formula, system, functional, remark, shortest bond from adsorbate I to surface Ta [Å], shortest bond from adsorbate Si to surface N [Å], largest-magnitude change in I-Si bond length on adsorption (signed) [Å], largest-magnitude change in Si-H bond length on adsorption (signed) [Å]
"SiH2I2 adsorbed on bare cubic TaN(100), distorted", "coverage 0.65 per nm², intact", r2SCAN+rVV10, "the thin slab distorts; the surface is metastable, as it has a lower form; at best metastable, as a reacted form is lower in r2SCAN+rVV10", 2.94, 1.75, 0.363, -0.002